We ran r2SCAN with the coupling to phonons on Sr3Cu4Zn4 intermetallic (Immm, no. 71) and found that its electronic specific heat coefficient γ calculated with r2SCAN is 19.52 mJ/(mol K²).